compound	space group	case	method	electron effective mass [m_e]	observed
Ge2Si3	C2/m	+1% biaxial strain in the (001) plane	r2SCAN meta-GGA	0.26	-
LiHSbNbO6	R3	-	DFT (PBE)	0.96	-
Ba3GeTe4	Pm-3m	-	DFT (PBEsol)	0.15	-
InGa7P8 (indium gallium phosphide)	P3m1, No. 156	-	DFT-LDA	0.18	-
Ba2ZrTiO6	Amm2	+1% uniaxial strain along [100], other dimensions held	DFT-LDA	0.73	-
MgCdZn2O4 (magnesium cadmium zinc oxide)	Pmm2, No. 25	-1% biaxial strain in the (100) plane	DFT (PBE)	0.15	-
ScInGa2O6	R3	-	r2SCAN meta-GGA	0.31	-
InAl2F9 (indium aluminum fluoride)	P4/mmm, No. 123	at 6 GPa	DFT (PBEsol)	0.66	-
cubic O3Y2	-	-1.2% biaxial strain in the (001) plane	r2SCAN meta-GGA	0.55	-
Sr2BiNbO6 (strontium bismuth niobium oxide)	Amm2, No. 38	-	r2SCAN meta-GGA	0.84	-
CdS (cadmium sulfide)	P6_3mc, No. 186	-	PBE+D3	0.12	CdS (phase not stated): electron mass = 0.2 m_e (isotropic)
Al2Se3 (aluminum selenide)	R3, No. 146	+2.25% biaxial strain in the (0001) plane, other dimensions held	PBE+D4	0.18	-